Calculated properties

formula  space group  case  method  result
TeAsCl  P3m1, trigonal  -  PBEsol+D3  C33 52.95 GPa; C44 27.16 GPa; Hill-averaged Poisson ratio 0.261
Mg2Y3In  P-3m1, trigonal  -  DFT-PBEsol  C33 121.6 GPa; C44 26.26 GPa; Hill-averaged Poisson ratio 0.258; polycrystalline longitudinal elastic wave velocity vl 4.489 km/s; S-wave velocity of the polycrystalline material 2.563 km/s; Debye temperature from elastic wave velocities 286.7 K
Hg2CdTe3  P-3m1, trigonal  -  DFT (LDA)  C33 87.73 GPa; C44 25.97 GPa; Hill-averaged Poisson ratio 0.340; polycrystalline longitudinal elastic wave velocity vl 3.171 km/s; S-wave velocity of the polycrystalline material 1.561 km/s; Debye temperature from elastic wave velocities 174.6 K
GeSb4Se7  P-3m1, trigonal  -  r2SCAN+rVV10  C33 42.61 GPa; C44 22.04 GPa; Hill-averaged Poisson ratio 0.238
Ag4SnSb  P4mm, tetragonal  -  DFT-PBEsol  C33 147.6 GPa; C44 5.13 GPa; Hill-averaged Poisson ratio 0.425
Zr2MnIr2NiAl2  P-4m2, tetragonal  -  DFT-PBEsol  C33 274.6 GPa; C44 87.76 GPa; Hill-averaged Poisson ratio 0.330; polycrystalline longitudinal elastic wave velocity vl 5.406 km/s; S-wave velocity of the polycrystalline material 2.721 km/s; Debye temperature from elastic wave velocities 370.4 K
Pt2Pd3  I4/mmm, tetragonal  -  hybrid DFT (HSE06)  C33 273.3 GPa; C44 44.12 GPa; Hill-averaged Poisson ratio 0.413; polycrystalline longitudinal elastic wave velocity vl 4.142 km/s; S-wave velocity of the polycrystalline material 1.592 km/s; Debye temperature from elastic wave velocities 218.3 K
La2CoPtC  P4/mmm, tetragonal  -  DFT (r2SCAN)  C33 309.1 GPa; C44 15.04 GPa; Hill-averaged Poisson ratio 0.347; polycrystalline longitudinal elastic wave velocity vl 4.223 km/s; S-wave velocity of the polycrystalline material 2.046 km/s; Debye temperature from elastic wave velocities 251.3 K
Zr6CrSb2  P-62m, hexagonal  -  DFT-PBEsol  C33 166.7 GPa; C44 72.59 GPa; Hill-averaged Poisson ratio 0.314; polycrystalline longitudinal elastic wave velocity vl 5.010 km/s; S-wave velocity of the polycrystalline material 2.609 km/s; Debye temperature from elastic wave velocities 316.1 K
MgGeS2  P4/mmm, tetragonal  -  GAM  C33 117.5 GPa; C44 39.02 GPa; Hill-averaged Poisson ratio 0.210; polycrystalline longitudinal elastic wave velocity vl 5.788 km/s; S-wave velocity of the polycrystalline material 3.508 km/s; Debye temperature from elastic wave velocities 426.9 K
Ba5Bi2OS  P4/mmm, tetragonal  -  hybrid DFT (HSE06)  C33 68.27 GPa; C44 19.32 GPa; Hill-averaged Poisson ratio 0.249; polycrystalline longitudinal elastic wave velocity vl 3.365 km/s; S-wave velocity of the polycrystalline material 1.946 km/s; Debye temperature from elastic wave velocities 192.5 K
dolomite-type MgCdC2O6  -  -  DFT-PBEsol  C33 123.9 GPa; C44 42.24 GPa; Hill-averaged Poisson ratio 0.304; polycrystalline longitudinal elastic wave velocity vl 6.518 km/s; S-wave velocity of the polycrystalline material 3.458 km/s; Debye temperature from elastic wave velocities 528.8 K
ZrTa2SiC4  P3m1  -  DFT (r2SCAN)  C33 259.1 GPa; C44 48.14 GPa; Hill-averaged Poisson ratio 0.345; polycrystalline longitudinal elastic wave velocity vl 5.826 km/s; S-wave velocity of the polycrystalline material 2.837 km/s; Debye temperature from elastic wave velocities 397.1 K
Sc3As2Se  P-3m1, trigonal  -  DFT (r2SCAN)  C33 151.1 GPa; C44 71.25 GPa; Hill-averaged Poisson ratio 0.222; polycrystalline longitudinal elastic wave velocity vl 5.885 km/s; S-wave velocity of the polycrystalline material 3.517 km/s; Debye temperature from elastic wave velocities 422.6 K
MgSn4Te5  I4/m, tetragonal  -  DFT (r2SCAN)  C33 110.1 GPa; C44 16.91 GPa; Hill-averaged Poisson ratio 0.243; polycrystalline longitudinal elastic wave velocity vl 3.635 km/s; S-wave velocity of the polycrystalline material 2.119 km/s; Debye temperature from elastic wave velocities 222.0 K
Hg2RhAl3  R-3m, rhombohedral  at 10 GPa  DFT (r2SCAN)  C33 329.9 GPa; C44 54.20 GPa; Hill-averaged Poisson ratio 0.351; polycrystalline longitudinal elastic wave velocity vl 4.607 km/s; S-wave velocity of the polycrystalline material 2.210 km/s; Debye temperature from elastic wave velocities 293.0 K